According to ωB97M-V//ωB97X-D3(BJ), the gas-phase dissociation MgCp(NHMe)⁻ → Mg(NHMe) + Cp⁻ (remark: not checked against measurements; the ion is at best metastable) has an energy of dissociation at 0 K of 1.75 eV.